Au2MgO16S4 (No. 43) | DFT-r2SCAN | highest LO frequency of the IR-active modes 1355 cm⁻¹
Sc2TeSe2 (Immm) | r2SCAN and r2SCAN+rVV10 | highest LO frequency of the IR-active modes 312 cm⁻¹
KP2S6Sm (No. 4) | DFT-r2SCAN | highest LO frequency of the IR-active modes 674 cm⁻¹
Sc2Te3 (No. 163) | r2SCAN and r2SCAN+rVV10 | highest LO frequency of the IR-active modes 281 cm⁻¹
Al2O10Rb2Si3 (No. 43) | DFT-r2SCAN | highest LO frequency of the IR-active modes 1135 cm⁻¹
CaO4U (No. 166) | DFT-r2SCAN | highest LO frequency of the IR-active modes 757 cm⁻¹
LaO2SSc (No. 99) | DFT-r2SCAN | highest LO frequency of the IR-active modes 579 cm⁻¹
O2Te (No. 5) | DFT-r2SCAN | highest LO frequency of the IR-active modes 791 cm⁻¹
Bi2MgMnO6 (R3) | r2SCAN+U and HSE06 | highest LO frequency of the IR-active modes 684 cm⁻¹
CaB2N2H10 (C2) | r2SCAN and r2SCAN+rVV10 | highest LO frequency of the IR-active modes 3528 cm⁻¹
Rb3SmP2S8 (P21) | r2SCAN and r2SCAN+rVV10 | highest LO frequency of the IR-active modes 627 cm⁻¹
Al14Ca11O32 (No. 5) | DFT-r2SCAN | highest LO frequency of the IR-active modes 987 cm⁻¹
CaF5V (No. 15) | r2SCAN+U and HSE06 | highest LO frequency of the IR-active modes 706 cm⁻¹
AlLa3MgSe7 (No. 173) | r2SCAN and r2SCAN+rVV10 | highest LO frequency of the IR-active modes 398 cm⁻¹
AsTeY (No. 62) | r2SCAN and r2SCAN+rVV10 | highest LO frequency of the IR-active modes 204 cm⁻¹
type-I clathrate Si (Pm-3n) | DFT-r2SCAN | highest LO frequency of the IR-active modes 469 cm⁻¹; vs experiment: Si (Fd-3m): zone-centre LO phonon = 520 cm⁻¹ (single crystal, wafer substrate, Raman)
BeTe2Zn (No. 160) | r2SCAN and r2SCAN+rVV10 | highest LO frequency of the IR-active modes 483 cm⁻¹
ordered In0.5Al0.5Sb (No. 115) | r2SCAN and r2SCAN+rVV10 | highest LO frequency of the IR-active modes 322 cm⁻¹
S3Sn2Tl2 (No. 15) | r2SCAN and r2SCAN+rVV10 | highest LO frequency of the IR-active modes 300 cm⁻¹
alpha-Ga4GeO8 (No. 12) | DFT-r2SCAN | highest LO frequency of the IR-active modes 812 cm⁻¹
CoCu3F8 (No. 1) | r2SCAN+U and HSE06 | highest LO frequency of the IR-active modes 651 cm⁻¹
Ca6Se8Zr (No. 225) | r2SCAN and r2SCAN+rVV10 | highest LO frequency of the IR-active modes 269 cm⁻¹
Cs2GeSe4 (C2/m) | r2SCAN and r2SCAN+rVV10 | highest LO frequency of the IR-active modes 343 cm⁻¹
Ba3O9Sc2Te (No. 186) | DFT-r2SCAN | highest LO frequency of the IR-active modes 804 cm⁻¹